Calculated properties

According to HSE06, TaWAs₂ (tantalum tungsten arsenide) (P2₁/c, #14) (superlattice period 2 + 2) has a density of states within about 0.4 eV of the Fermi level of 0.304 states/eV per atom.
At the r2SCAN level, Pd₄NiCu₃ intermetallic (P4/mmm, #123) shows a density of states within about 0.4 eV of the Fermi level of 0.676 states/eV per atom, a spin polarisation near the Fermi level of -43.04 %, a largest spin moment on one atom of 1.121 μB and an orbital moment of the most magnetic element of 0.096 μB.
At the PBEsol level, ScTiAu₂ intermetallic (Pmm2, #25) (superlattice period 3 + 3) shows a density of states within about 0.4 eV of the Fermi level of 0.909 states/eV per atom, a spin polarisation near the Fermi level of 9.44 %, a shear modulus (Hill average) of 37.43 GPa, a Young's modulus (Hill average) of 102.4 GPa, a largest spin moment on one atom of 0.785 μB and a Poisson's ratio (Hill average) of 0.368.
At the HSE06 level, TaSbRh₆ (P4/mmm, #123) (superlattice period 1 + 1) shows a density of states within about 0.4 eV of the Fermi level of 0.400 states/eV per atom, a shear modulus (Hill average) of 139.5 GPa, a Young's modulus (Hill average) of 355.4 GPa, a Poisson's ratio (Hill average) of 0.274, a longitudinal speed of sound in a polycrystal of 5.846 km/s and a transverse speed of sound in a polycrystal of 3.260 km/s.
At the GAM level, HfZrTi2Ir2 (Pmma) (2 + 2 superlattice) shows a density of states within about 0.4 eV of the Fermi level of 0.791 states/eV per atom.
At the PBEsol level, SrCaAgMg intermetallic (Pm, #6) (superlattice period 1 + 1) shows a density of states within about 0.4 eV of the Fermi level of 0.768 states/eV per atom.
According to r2SCAN, Cu₃AsSe₄ (P4̄3m, #215) has a density of states within about 0.4 eV of the Fermi level of 0.434 states/eV per atom.
According to r2SCAN, La₄GePTe₂ (Cmmm, #65) has a density of states within about 0.4 eV of the Fermi level of 0.332 states/eV per atom.